When Li2HgSiS2Se2 (space group Fmm2) is calculated with DFT (LDA), the lowest optical phonon at the zone centre (negative if imaginary) is 40.89 cm⁻¹.

When Fe8 Mn1 Pd3 (space group Pmmm) is calculated with SevenNet-0 (machine-learned potential), the lowest optical phonon at the zone centre (negative if imaginary) is -129.2 cm⁻¹.

When BaCoZnAl (space group R3m) is calculated with SevenNet-0 (machine-learned potential), the lowest optical phonon at the zone centre (negative if imaginary) is 69.05 cm⁻¹.

When C4 Cs1 Cu2 K1 (space group P4/mmm) is calculated with SevenNet-0 (machine-learned potential), the lowest optical phonon at the zone centre (negative if imaginary) is 22.33 cm⁻¹.